- Ca2GaRuO6 (space group P2_1/c, No. 14): HSE06 hybrid DFT calculated band gap 2.35 eV
- CaNi2Cu (space group R3m): r2SCAN meta-GGA plasma frequency 4.77 eV, rms Fermi velocity 5.42 ×10⁵ m/s, resistivity times mean free path 12.8 ×10⁻¹⁶ Ω m², lowest plasma frequency 3.20 eV, highest plasma frequency 5.39 eV, resistivity times mean free path along best axis 9.98 ×10⁻¹⁶ Ω m²
- YIn2 (space group I4_1/amd, No. 141): r2SCAN meta-GGA shear modulus 34.1 GPa, Young's modulus 85.9 GPa, Poisson ratio 0.26, density 6.94 g/cm³, hydrostatic bulk modulus 59.8 GPa, universal anisotropy index 0.37
- Y4TeSe5 (space group C2/m, No. 12): r2SCAN+rVV10 volume 29.9 Å³/atom
- LaMg6Zn2 (space group P4/mmm, No. 123): r2SCAN meta-GGA interband ε2 (0.5 eV) 83, interband ε2 (0.75 eV) 41, interband ε2 (1 eV) 36, interband ε2 (1.25 eV) 46, interband ε2 (1.5 eV) 38, interband ε2 (2 eV) 23
- AgBi5Te8 (space group F-43m): r2SCAN+rVV10 mean electron mass 0.36 m_e
- AgAl7 (space group R-3m): r2SCAN meta-GGA energy of formation 0.00 eV/atom
- RbAsO2 (space group Pbcm, No. 57): r2SCAN meta-GGA electrons per atom (filled shells, Rb 4p) 6.0, band centre from the valence band top (filled shells, Rb 4p) -9.22 eV, electrons per atom (filled shells, As 4s) 1.3, band centre from the valence band top (filled shells, As 4s) -6.84 eV, electrons per atom (filled shells, As 4p) 1.8, band centre from the valence band top (filled shells, As 4p) -3.36 eV
- Cs2RbCu2F7 (space group I4/mmm, No. 139): HSE06 hybrid DFT calculated band gap 2.90 eV
- TaFeIrAl (space group F-43m, No. 216): r2SCAN meta-GGA colour CIELAB (L*) 74, colour CIELAB (a*) 0.00, colour CIELAB (b*) -1, colour CIELAB (C*) 1
- C4H8F4MoN2O4Zn (space group P3_121, No. 152): r2SCAN+rVV10 shifted to the HSE06 gap refractive index at long wavelengths 1.71, electronic permittivity 2.91, refractive index at 589 nm 1.73, birefringence at long wavelengths 0.048, birefringence at 589 nm 0.057, Abbe number 33
- CoGa2GeO6 (space group C2/c): r2SCAN+U elastic constant (C44) 91.3 GPa, elastic constant (C55) 76.1 GPa, elastic constant (C66) 52.2 GPa, elastic constant (C15) 6.9 GPa, elastic constant (C25) 28.5 GPa, elastic constant (C35) -18.9 GPa
- Ca3V2Si3O12 (space group P-1, No. 2): r2SCAN+U net moment 0.20 μB/atom
- Fr3FeF6 (space group Fm-3m, No. 225): r2SCAN+U nearest neighbours (Fe–F) 1.95 Å, nearest neighbours (Fr–F) 2.87 Å
- Ti12SnSb3 (space group Pmmm, No. 47): r2SCAN meta-GGA energy of formation -0.42 eV/atom
- Se2S (space group P1, No. 1): r2SCAN+rVV10 distance to the next valence band 0.21 eV